{"formula": "BaMnIrO6", "sg": "P312", "xc": "r²SCAN+U", "bulk over shear modulus": 2.49, "longitudinal sound speed [km/s]": 5.07, "transverse sound speed [km/s]": 2.59, "mean sound speed [km/s]": 2.90, "Debye temperature [K]": 355, "minimum lattice thermal conductivity [W/(m K)]": 0.96}